Calculated properties

(110)-oriented silicon with hydrogen surface termination outside the reaction site, band of the Si-H stretch of SiH bonded to three Si (one mode per cell) at the reacting site after the step Cl* + H* → HCl(g) (at two top atoms that face each other across a trough (Ge-Cl and Ge-H)), lateral cell size 1.3 nm² by r²SCAN+rVV10 (remark: not checked against measurements; the product may have lower forms) -> IR intensity per cell with the field normal to the surface 9.2 km/mol
alpha-cristobalite SiO2 (101) surface carrying 4.9 × 10¹⁴ single silanols/cm², band of the O-H stretch of weakly hydrogen-bonded OH bonded to Si and Zn (one mode per cell) at the reacting site before the step Zn-O-H* + HfCl4 → Zn-O-HfCl3* + HCl (earlier: ZnMe2 binds at O-H and loses Me as CH4, then H2O replaces the grafted group's Me with OH, releasing CH4), lateral cell size 1.6 nm² by DFT (PBEsol) (remark: not checked against measurements; rough, from few k-points) -> per-cell infrared absorption intensity summed over x and y in the surface plane 590 km/mol